Simulation summary

At the r²SCAN on r²SCAN+rVV10 geometries level, a surface Mo atom (bonded to 10 Mo, and to 4 C of the adsorbate; 0.2 Å above the adsorbate-free surface's top heavy atom) beside intact adsorbed CpH on bare Mo(110) surface (coverage 0.89 × 10¹⁴ cm⁻²) shows a Mo Bader charge (ground state) of 0.44 e and a final-state partial charge on Mo from Bader analysis, including the charge of the core hole of -0.02 e.

At the r²SCAN+rVV10 level, the reaction H(g) + F* → HF(g) (abstraction by a radical) at a surface C atom on otherwise H-terminated diamond(001)-(2×1) surface (with an H-terminated C neighbour, 1.01 nm² supercell) shows a Bader net atomic charge on the reacting C atom, transition state of 0.17 e, a Bader net atomic charge on the reacting F atom, transition state of -0.60 e and a Bader net atomic charge on the reacting H atom, transition state of 0.16 e.

According to harmonic transition-state theory on r²SCAN+rVV10//rev-vdW-DF2, the reaction SiHOCH(CH3)2* → CH3CH(CH3)O* + SiH* on Si/Ti-terminated C54-TiSi2(131) (axes a < b < c) (remark: the same calculation in rev-vdW-DF2 missed its lab check on barriers) has a log10 of the forward rate constant in s⁻¹ at 200 °C of 11.4, a log10 of the forward rate constant in s⁻¹ at 300 °C of 11.6, a log10 of the forward rate constant in s⁻¹ at 400 °C of 11.8 and a log10 of the reverse rate coefficient in s⁻¹ per surface site at 300 °C, for unit coverages of the reacting species of 8.6.

At the HISS level, the V(N)-Ca(Al) associate in AlN (aluminum nitride) (μ_tot(q = 0) = 0 μB, μ_tot(q = -1) = 1 μB) (remark: this method missed its lab check) shows a (0/-1) acceptor level above the valence band of 5.18 eV and a (0/-1) acceptor level below the conduction band of 1.44 eV.

According to ωB97M-V/SMD//B3LYP-D4, the SiH₂(OH)-GeH₃ cluster model of SiGe at the second transition state of silicon–germanium bond scission by NH₂O⁻ in aqueous medium (3 further explicit waters, etchant at 1 mol/L, associative path; at this point: Si-Ge breaks) has a WBI(Si–Ge_leaving) of 0.36, an intrinsic atomic orbital partial charge on the central silicon atom of 1.24 e and an IAO partial charge of the leaving germanium atom of -0.28 e.

According to HSE06, the W(Hf)-La(Hf) associate in HfZrO₄ (HZO) (space group #7) (ordered alloy, ground-state structure in each charge state) (remark: not checked against measurements) has a relaxation volume of the defect with charge 0 of 9.8 Å³.

At the PBEsol ΔSCF on r²SCAN+rVV10 geometries level, a surface Hf atom (bonded to 6 O, and to O of the adsorbate; 3.9 Å below the adsorbate-free surface's top heavy atom) beside intact adsorbed HCOOH on amorphous HfO₂ with 6.7 F atoms/nm² (coverage 0.84 × 10¹⁴ cm⁻²) (remark: its lab check passed, but had no case like this; one small patch, and a learned potential made the glass; the surface is metastable, as it has a lower form; at best metastable, as a reacted form is lower; a bond of the surface opens; less sure for a transition metal in a compound) shows a XPS chemical shift of Hf 4f7/2 from the substrate component of 0.53 eV.

According to r²SCAN+rVV10, the reaction Si-O + HBr → Si-Br + H-O of one molecule with one Si-O bond in amorphous SiO2 with one OH group to six Si (modelled as Si36O75H6) (at one 1.64 Å bond picked for a low transition state, with the attacked Si bonded to 4 O, and the leaving O to 2 Si at an angle of 125° to the bond) (remark: this method missed its lab check on reaction energies; the glass is a bond-switching model) has a change in Gibbs free energy on reaction at 1 bar per gaseous species and 25 °C of 0.86 eV, a change in Gibbs free energy on reaction at 1 bar per gaseous species and 400 °C of 1.43 eV and a change in Gibbs free energy on reaction at 1 bar per gaseous species and 900 °C of 2.15 eV.

According to PBEsol ΔSCF on r²SCAN+rVV10 geometries, a surface Zr atom (bonded to 6 O, and to O of the adsorbate; 1.1 Å below the adsorbate-free surface's top heavy atom) beside the adsorbed product of the step O-Hf(C5H5)(NMe2)2* + H2O → O-Hf(C5H5)(NMe2)(OH)* + HNMe2 (earlier: HfCp(NMe2)3 binds at O-H and loses NMe2 as HNMe2) on hydroxylated monoclinic ZrO₂ (001) facet with 7.5 μ-OH groups per nm² (coverage 0.93 × 10¹⁴ cm⁻²) (remark: its lab check passed, but had no case like this; its calibration, in a metal, may not carry over; the product may have lower forms; less sure, as electrons probably drifted into a level that the hole pulls down; less sure for a transition metal in a compound) has an EB(Zr 3d5/2) (adsorbate-free surface E_vac = 0, calibrated to one experimental line) of 186.05 eV.

At the r²SCAN ΔSCF level, a vacancy of Mo next to interstitial H in 2H-MoS2 (space group P63/mmc) (2H polytype, at the measured lattice, charge -3, atom: Mo with 6 S at 2.35 to 2.41 Å, 3.2 Å from the defect) (remark: such values missed their lab check, which had only other elements; an unsure alignment) shows a Mo 3d BE shift vs. pristine crystal of -1.46 eV and an initial-state component of the molybdenum 3d XPS chemical shift, referenced to the defect-free host of -1.37 eV.

According to HISS, Mg-on-Ga substitutional defect near the amorphous HfO₂/amorphous InGa₃Zn₂O₈ heterointerface (d = 0.5 Å from interface 2 into a-InGa₃Zn₂O₈, local coordination 4 × O) (remark: one site in one model; a metastable level in HSE06; involves a charge at which the stack's own anions bond to each other; the same calculation in HSE06 missed its lab check) has a Fermi level above the amorphous InGa₃Zn₂O₈ VBM at which charge states +1 and 0 have equal formation energy of 2.47 eV.

According to DD-PBE0 on HSE06 geometries, F on O's site next to F on O's site in MgO (space group Fm-3m) (charge +1, spin 1/2, about D2h symmetry, nucleus: Mg with 4 O at 2.02 to 2.09 Å, with the most spin, mean of 2 alike) (remark: this charge is never the stable one; the isotropic part lacks core polarization) has a ²⁵Mg Fermi contact term a_iso of -81.9 MHz and a ²⁵Mg axial hyperfine parameter b (A∥ = a + 2b) of -2.50 MHz.